At the r2SCAN+U level, CoF3 (P42/mnm) shows a net magnetic moment μ of 0.00 μB/atom.